{"formula": "free-standing (111) slab of monoclinic (P21/c) ZrO2 with 6 cation layers", "case": "bare, doped with 2 La for Zr and 1 O vacancy per 49 Å² cell, dopants in the outermost cation layer", "xc": "r2SCAN+rVV10", "remark": "not checked against measurements", "avg. effective CN of La": 5.9, "mean La bond distance [angstrom]": 2.431, "average Bader effective charge of La [e]": 2.17, "minimum distance between lanthanum atoms [angstrom]": 3.90, "shortest La–V_O distance [angstrom]": 2.07, "mean bond-vector change far from the dopant atoms [angstrom]": 0.01}